O in place of one Ti atom 2.2 Å below the TiN(100) surface, structural relaxation displaces oxygen from the site | rev-vdW-DF2 (remark: run without spin, though it may be magnetic) | height h of O above the top atoms of the bare surface: -0.59 Å | off-center displacement of O: 1.61 Å | closest oxygen–nitrogen contact distance: 1.49 Å | Bader effective charge of O: -0.86 e | maximal displacement magnitude among host atoms: 0.90 Å
α-cristobalite SiO₂(101) with 4.9 Q³ silanols/nm², surface O atom (bonded to Si, and to Al of the adsorbate; 0.3 Å below the adsorbate-free surface's top heavy atom) beside the adsorbed product of the step O-SiMe3* + [AlMe2(OiPr)]2 → O-Al2Me3(OiPr)2* + SiMe4 (earlier: SiMe3(NMe2) binds at O-H and loses NMe2 as HNMe2), at a coverage of 0.61/nm² | r2SCAN+rVV10 (remark: the product may have lower forms) | O–Si bond length: 1.59 Å | surface–adsorbate O–Al bond length: 1.72 Å
HCl on clean monoclinic HfO₂(001), coverage 0.95 per nm², reacted: split into Cl (on Hf) and H (on O), 1 Cl-H bond opened | r2SCAN+rVV10 (remark: the surface is metastable, as it has a lower form) | shortest interfacial Cl-Hf bond, adsorbate Cl to substrate Hf: 2.41 Å | shortest interfacial H-O bond, adsorbate H to substrate O: 0.96 Å | shortest O-H···Cl hydrogen bond length, from surface H to acceptor Cl: 2.40 Å
ordered Hf₀.₅Zr₀.₅O₂ (Pc, No. 7), V_Zr, spin state with total moment 0 μB for defect charge -2 and 1 μB for defect charge -3, metastable form of the defect at charge -3 | r²SCAN (remark: one charge is never the lowest (negative U); one vibration describes it poorly; from an extrapolated curve; such values missed their lab check) | Huang–Rhys factor in charge state -2, starting from the geometry of charge state -3: 22 | Huang–Rhys factor in charge state -3, starting from the geometry of charge state -2: 87
V3S (I-42m), r2SCAN structure | PBEsol + Boltzmann transport with a constant mean free path (remark: the same calculation in r2SCAN missed its lab check) | apparent carrier conc. n_Hall at 295 K (from magnitude of avg. RH): 3.90 ×10²² cm⁻³ | μH(295 K) per nm of mean free path: 0.758 cm2/V·s
Ge(100)-(2×1) surface with one OH and one H per dimer (all OH on the same side of the dimer row), etch step (*Ge)2(*GeH)Ge(OH) + HCl(g) → (*Ge)2(*GeH)GeCl + H2O(g) (HCl replacing OH), at the Ge that starts bonded to O at 1.80, Ge at 2.44, Ge at 2.45 and Ge at 2.52 Å, whose 1.80 Å bond breaks, 1.28 nm² cell | RPBE//r2SCAN+rVV10 (remark: r2SCAN+rVV10 missed its lab check on barriers; a higher saddle may lie on the way; the saddle covers only a later part of the step) | forward barrier from the starting geometry of the path: -0.01 eV | E(TS) − E(separated reactants): -0.12 eV | effective activation energy Ea,eff (largest rise from any state to any subsequent state, desorption included): 0.13 eV
Si(110), with one H on each top Si atom, etch step (*Si)(*SiH)2Si(OH) + H2O(g) → (*SiH)2Si(OH)2 + *SiH (H2O breaking the Si-Si back bond), 1.25 nm² cell | r2SCAN+rVV10 (remark: its k-points omit Γ, so the gap may be too wide) | energy of the highest occupied state of the initial slab, referenced to vacuum: -5.38 eV | lowest unoccupied level of the slab relative to the vacuum level before reaction: -3.31 eV
a 3-atom Pt cluster on bare GaN(10-10), lowest form found, unreacted with the surface | GGA-PBEsol (remark: the same calculation in r2SCAN+rVV10 missed its lab check) | cluster binding energy per atom vs. separated adatoms on the surface (positive = bound): 0.59 eV | binding energy of one atom to the rest of the adsorbed cluster, relative to an isolated adatom (positive if bound): 1.16 eV | E/atom above the bulk metal: 1.59 eV
reaction HCl* → Cl* + H* on Si-terminated CoSi2(111) precovered with 5.4 SiCl per nm², 1.12 nm² of surface per periodic cell | r2SCAN+rVV10//rev-vdW-DF2 (remark: not checked against measurements) | energy change of the surface reaction, each species adsorbed on its own: -0.95 eV
P substituting for Rh at the Σ3 (112)[11̄0] symmetric tilt grain boundary in RhAl with the CsCl structure, one impurity atom per 0.87 nm² | GGA-PBEsol (remark: not checked against measurements) | E_seg at the most stable segregation site, relative to a substitutional site in bulk RhAl (negative if bound): -1.24 eV
anion fragmentation (Co(SiCl₃)(CO)₂⁻ → Co(CO)₂ + SiCl₃⁻, gas phase) | ωB97M-V//ωB97X-D3(BJ) (remark: not checked against measurements; the double hybrid and the other functionals disagree) | 0 K dissociation energy: 1.80 eV
dissociation of adsorbed AlI₄ into adsorbed AlI₃ and I on the Al/Sc-terminated Al₃Sc(111) surface | r2SCAN+rVV10//rev-vdW-DF2 (remark: the same calculation in rev-vdW-DF2 missed its lab check; further bonds break past the saddle) | activation energy from the adsorbed reactant: 0.22 eV